With r²SCAN, we obtain for Au2SrSi (space group Cmcm) an elastic constant C44 of 20.0 GPa, an elastic constant C55 of 31.1 GPa and an elastic constant C66 of 33.1 GPa.
Calculations on V4Ca6BaO17 (space group R-3m) with r²SCAN yield an elastic constant C11 of 155 GPa, an elastic constant C12 of 80.0 GPa, an elastic constant C13 of 57.6 GPa, an elastic constant C33 of 124 GPa, an elastic constant C44 of 38.9 GPa and an elastic constant C14 of -5.5 GPa.
With r²SCAN+U, we obtain for YNi2SbO6 (space group R3) an elastic constant C15 of 11.1 GPa.
With r²SCAN, we obtain for Pt3ZrLa2Ge4 (space group P-4m2) an elastic constant C11 of 181 GPa, an elastic constant C12 of 92.3 GPa, an elastic constant C13 of 97.6 GPa, an elastic constant C33 of 176 GPa, an elastic constant C44 of 40.1 GPa and an elastic constant C66 of 38.1 GPa.
With r²SCAN, we obtain for CuPdSrSb2 (space group P4/nmm) an elastic constant C11 of 97.4 GPa, an elastic constant C12 of 56.9 GPa, an elastic constant C13 of 61.9 GPa, an elastic constant C33 of 113 GPa and an elastic constant C66 of 27.4 GPa.
With r²SCAN, we obtain for IrCa3N3 (space group Cmcm) an elastic constant C11 of 201 GPa, an elastic constant C12 of 67.9 GPa, an elastic constant C13 of 44.6 GPa, an elastic constant C22 of 157 GPa, an elastic constant C23 of 38.7 GPa and an elastic constant C33 of 229 GPa.
With r²SCAN, we obtain for AuAg3F12 (space group P-1) an elastic constant C44 of 8.7 GPa, an elastic constant C55 of 5.9 GPa, an elastic constant C66 of 18.6 GPa, an elastic constant C14 of 1.4 GPa, an elastic constant C15 of -2.5 GPa and an elastic constant C16 of 0.3 GPa.
Calculations on Ga9Rh2Ca (space group P6/mmm) with r²SCAN yield an elastic constant C11 of 164 GPa, an elastic constant C12 of 92.4 GPa, an elastic constant C13 of 46.4 GPa, an elastic constant C33 of 103 GPa and an elastic constant C44 of 43.3 GPa.
With r²SCAN+rVV10, we obtain for NbSr3As3O (space group Pnma) an elastic constant C44 of 13.3 GPa, an elastic constant C55 of 19.9 GPa and an elastic constant C66 of 19.0 GPa.
With r²SCAN+rVV10, we obtain for NbSeS (space group P6_3mc) an elastic constant C11 of 173 GPa, an elastic constant C12 of 54.7 GPa, an elastic constant C13 of 9.3 GPa, an elastic constant C33 of 44.2 GPa and an elastic constant C44 of 13.3 GPa.
With r²SCAN, we obtain for TlCr5Se8 (space group C2/m) an elastic constant C44 of 30.5 GPa, an elastic constant C55 of 26.3 GPa, an elastic constant C66 of 32.4 GPa, an elastic constant C15 of 6.2 GPa, an elastic constant C25 of 5.7 GPa and an elastic constant C35 of 11.7 GPa.
Calculations on Ga2InTi3 (space group P4/mmm) with r²SCAN yield an elastic constant C11 of 212 GPa, an elastic constant C12 of 67.0 GPa, an elastic constant C13 of 81.4 GPa, an elastic constant C33 of 191 GPa, an elastic constant C44 of 99.2 GPa and an elastic constant C66 of 50.6 GPa.
Calculations on Al9Ni2 (space group P2_1/c) with r²SCAN yield an elastic constant C46 of 7.3 GPa.
With r²SCAN, we obtain for Co5Mn24 (space group P1) an elastic constant C45 of -19.6 GPa, an elastic constant C46 of -1.0 GPa and an elastic constant C56 of 2.1 GPa.
With r²SCAN+rVV10, we obtain for BaAg2C2O6 (space group P-3) (remark: elastically unstable) an elastic constant C11 of 87.3 GPa, an elastic constant C12 of 64.4 GPa, an elastic constant C13 of 34.3 GPa, an elastic constant C33 of 35.4 GPa, an elastic constant C44 of -8.8 GPa and an elastic constant C14 of -4.3 GPa.
Calculations on Sn3AuPd4Ca2 (space group P-4m2) with r²SCAN yield an elastic constant C11 of 82.3 GPa, an elastic constant C12 of 78.5 GPa, an elastic constant C13 of 94.6 GPa, an elastic constant C33 of 129 GPa, an elastic constant C44 of 22.3 GPa and an elastic constant C66 of 19.3 GPa.
Calculations on CoLiF4 (space group P2_1/c) with r²SCAN+U yield an elastic constant C46 of -17.9 GPa.
Calculations on Ti3Mn2O8 (space group C2/m) with r²SCAN+U yield an elastic constant C44 of 67.4 GPa, an elastic constant C55 of 48.7 GPa, an elastic constant C66 of 17.8 GPa, an elastic constant C15 of 18.7 GPa, an elastic constant C25 of -8.2 GPa and an elastic constant C35 of -56.9 GPa.
With r²SCAN+rVV10, we obtain for C15H9BrN2O (space group P-1) an elastic constant C11 of 17.7 GPa, an elastic constant C12 of 8.1 GPa, an elastic constant C13 of 13.5 GPa, an elastic constant C22 of 16.9 GPa, an elastic constant C23 of 14.1 GPa and an elastic constant C33 of 28.0 GPa.
With r²SCAN+rVV10, we obtain for C4H8ClLiO2 (space group P2_12_12_1) an elastic constant C44 of 10.2 GPa, an elastic constant C55 of 10.3 GPa and an elastic constant C66 of 6.7 GPa.
Calculations on C9H6FNO3S (space group P-1) with r²SCAN+rVV10 yield an elastic constant C11 of 19.5 GPa, an elastic constant C12 of 9.5 GPa, an elastic constant C13 of 7.1 GPa, an elastic constant C22 of 15.6 GPa, an elastic constant C23 of 9.1 GPa and an elastic constant C33 of 49.3 GPa.
With r²SCAN, we obtain for ZnHg2O3 (space group Cmc2_1) an elastic constant C44 of 15.3 GPa, an elastic constant C55 of 12.3 GPa and an elastic constant C66 of 1.4 GPa.
Calculations on GaHfGe (space group Cmcm) with r²SCAN yield an elastic constant C44 of 68.6 GPa, an elastic constant C55 of 129 GPa and an elastic constant C66 of 83.6 GPa.
Calculations on C14H9LaN2O10 (space group P-1) with r²SCAN+rVV10 yield an elastic constant C45 of 4.3 GPa, an elastic constant C46 of -14.2 GPa and an elastic constant C56 of -3.9 GPa.
With r²SCAN, we obtain for CsSbF6 (space group R-3) an elastic constant C11 of 31.5 GPa, an elastic constant C12 of 9.1 GPa, an elastic constant C13 of 4.5 GPa, an elastic constant C33 of 32.7 GPa, an elastic constant C44 of 2.9 GPa and an elastic constant C14 of -0.4 GPa.
Calculations on AgCa (space group Cmcm) with r²SCAN yield an elastic constant C11 of 43.3 GPa, an elastic constant C12 of 31.0 GPa, an elastic constant C13 of 30.6 GPa, an elastic constant C22 of 53.9 GPa, an elastic constant C23 of 36.1 GPa and an elastic constant C33 of 60.1 GPa.
With r²SCAN+U, we obtain for MoWGaO6 (space group Pc) an elastic constant C44 of 120 GPa, an elastic constant C55 of 119 GPa, an elastic constant C66 of 203 GPa, an elastic constant C15 of -7.0 GPa, an elastic constant C25 of 2.0 GPa and an elastic constant C35 of -3.5 GPa.
Calculations on Rh2Mg5 (space group P6_3/mmc) with r²SCAN yield an elastic constant C11 of 114 GPa, an elastic constant C12 of 56.9 GPa, an elastic constant C13 of 54.7 GPa, an elastic constant C33 of 130 GPa and an elastic constant C44 of 40.0 GPa.
With r²SCAN+U, we obtain for MnBaP2O7 (space group P-1) an elastic constant C44 of 29.5 GPa, an elastic constant C55 of 23.9 GPa, an elastic constant C66 of 22.9 GPa, an elastic constant C14 of -1.9 GPa, an elastic constant C15 of -0.1 GPa and an elastic constant C16 of 8.2 GPa.
Calculations on Ir2RhTa (space group P4/mmm) with r²SCAN yield an elastic constant C11 of 542 GPa, an elastic constant C12 of 210 GPa, an elastic constant C13 of 234 GPa, an elastic constant C33 of 529 GPa, an elastic constant C44 of 252 GPa and an elastic constant C66 of 246 GPa.
With r²SCAN+U, we obtain for Ba3Ti2VO8 (space group P-3m1) an elastic constant C11 of 144 GPa, an elastic constant C12 of 56.1 GPa, an elastic constant C13 of 49.8 GPa, an elastic constant C33 of 229 GPa, an elastic constant C44 of 42.4 GPa and an elastic constant C14 of -0.7 GPa.
Calculations on Tb3Ir3Ga8 (space group Immm) with r²SCAN yield an elastic constant C11 of 202 GPa, an elastic constant C12 of 70.9 GPa, an elastic constant C13 of 72.6 GPa, an elastic constant C22 of 165 GPa, an elastic constant C23 of 76.9 GPa and an elastic constant C33 of 193 GPa.